DFT results

## amorphous InGaZnO4 surface at a coverage of 6.9 OH per nm², surface In atom (bonded to 4 O, and to O of the adsorbate; 1.4 Å below the adsorbate-free surface's top heavy atom) beside reacted CO2 (turned into CHO3 (with OH from the slab, on In and Zn)), adsorbed at a surface density of 0.86 × 10¹⁴ per cm²
HSE06 ΔSCF on r2SCAN+rVV10 geometries results
remark: its lab check passed, but had no case like this; one small patch, and a learned potential made the glass; the surface is metastable, as it has a lower form; other products may be lower
In 3d5/2 binding energy shift relative to the substrate peak: 0.89 eV